Crystal  System  Theory  Remark  O IAO charge (ground state) [e]
Al2O3 on Si(001)  O atom (bonded to 1 H at 0.99 Å and 2 Al at 1.78 to 1.79 Å; bonded to the added H; 2.1 Å into the amorphous Al2O3 from the interface) at interstitial H (charge +1; 1.5 Å into the amorphous Al2O3 from the interface) in a stack  DFT-HSE06  one small model of the interface  -0.81
SiO₂-covered Si(001) strained by 1.5% in biaxial compression  O atom (bonded to 2 Si at 1.65 to 1.68 Å with an angle of 137°; 2.9 Å from the defect's centre; 0.5 Å into the Si from the interface) at a Si vacancy (charge 0; 2.1 Å into the Si from the interface) in a stack  DFT-HSE06  one small model of the interface  -0.88
HfO2/SiO2 on Si0.75Ge0.25(001) strained to Si  O atom (bonded to 2 Si at 1.65 to 1.66 Å with an angle of 160°; 2.7 Å from the defect's centre; 2.4 Å into the amorphous SiO2 from the Si0.75Ge0.25/SiO2 interface at the channel's upper face) at a Si dangling bond (backed by one Ge, one O and one Si) with added OH (charge 0; 0.2 Å into the amorphous SiO2 from the Si0.75Ge0.25/SiO2 interface at the channel's upper face) in a stack  DFT-HSE06  one small model of the interface; the alloy is an ordered stand-in  -0.91
Al₂O₃ layer on the (0001) surface of GaN  O atom (bonded to 3 Al at 1.72 to 1.87 Å; 3.0 Å from the defect's centre; 2.9 Å into the amorphous Al2O3 from the interface at the Ga face (0001) of GaN) at interstitial H (charge -1; 4.2 Å into the amorphous Al2O3 from the interface at the Ga face (0001) of GaN) in a stack  DFT-HSE06  one small model of the interface; the glass has partly ordered  -0.91
orthorhombic-phase (100) Hf₀.₅Zr₀.₅O₂ on top of a-SiO₂  O atom (bonded to 1 H at 1.01 Å, 1 Si at 1.71 Å and 1 Zr at 2.25 Å; bonded to the added H; 0.4 Å into the amorphous SiO2 from the interface) at an O vacancy with added 2 H (charge +4; 0.4 Å into the amorphous SiO2 from the interface) in a stack  DFT-HSE06  one small model of the interface; the alloy is an ordered stand-in; the passivant doesn't stay bonded at the defect  -0.81
amorphous HfO2 on amorphous In3GaZn2O8  O atom (bonded to 1 H at 0.97 Å and 2 Hf at 2.10 to 2.29 Å; bonded to the added H; 1.4 Å into the amorphous HfO2 from the interface) at an O vacancy with added 2 H (charge +4; 0.7 Å into the amorphous HfO2 from the interface) in a stack  DFT-HSE06  one small model of the interface; includes a wider rearrangement of the stack; the passivant doesn't stay bonded at the defect  -0.80
a-ZrO₂/a-Al₂O₃ stack  O atom (bonded to 3 Zr at 2.00 to 2.58 Å; 2.4 Å from the defect's centre; 5.4 Å into the amorphous ZrO2 from the other interface) at interstitial H (charge -1; 5.2 Å into the amorphous ZrO2 from the interface) in a stack  DFT-HSE06  one small model of the interface; includes a wider rearrangement of the stack  -0.80
monoclinic-phase (001) HfO₂ on top of a-SiO₂  O atom (bonded to 1 Si at 1.57 Å and 1 Hf at 2.00 Å with an angle of 152°; 3.1 Å from the defect's centre; 1.5 Å into the amorphous SiO2 from the interface) at an O vacancy with added 2 H (charge -2; 1.2 Å into the monoclinic HfO2 from the interface) in a stack  DFT-HSE06  one small model of the interface  -0.84